First-principles data

When Mo1 Ta4 (space group P-1) is calculated with r2SCAN, the mean atomic volume is 17.5 Å³/atom.
We ran HSE06 on Br5 K3 Na2 (space group C2/m) (lattice parameters set to Na2Tl3Br5 values) and found that its calculated smallest valence-to-conduction band gap at the same k-point is 5.315 eV.
We ran PBEsol on Ge1 Lu4 S4 Si3 (space group I-42m) and found that its mean atomic volume is 18.4 Å³/atom.
When Mg2PbGePAs3 (space group P1) is calculated with LDA (remark: doubtful: it includes the strain energy of another functional's geometry), the ΔEf is -0.18 eV atom⁻¹.
When Bi4 Ca1 O8 Sr1 (space group Cm) is calculated with DD-r²SCANH, the calculated energy gap is 4.50 eV.
We ran rVV10 on S3 Se1 V1 W1 (space group P3m1) and found that its elastic constant C13 is 12.15 GPa, its elastic constant C33 is 55.47 GPa, its elastic constant C44 is 10.82 GPa, its largest local spin magnetic moment μ_spin is 0.791 Bohr magnetons and its isotropic Poisson ratio (VRH) is 0.259.
We ran WC on Ta3NbMo2 (space group P4/mmm) and found that its electronic DOS in a window of about ±0.2 eV centered on the Fermi energy is 0.936 states/eV per atom.
We ran MACE-MPA-0 (machine-learned potential) on Mo4 Ru3 W1 (space group P4/mmm) and found that its mean atomic volume is 15.2 Å³/atom.